Computed values

According to HSE06 on r2SCAN geometries, an O atom (bonded to 2 In and 2 Zn; 3.70 Å from the defect) at an O vacancy holding two H (charge +2; as one H on metal and a hydroxyl; the missing O was bonded to 2 In, 1 Ga and 1 Zn; nearest metals In at 2.0 Å, Zn at 2.1 Å, Ga at 2.3 Å, In at 2.8 Å and Zn at 3.2 Å) in amorphous form of InGaZnO4 (remark: such values missed their lab check; a learned potential made the glass) has a NQCC C_Q for ¹⁷O of -3.23 MHz.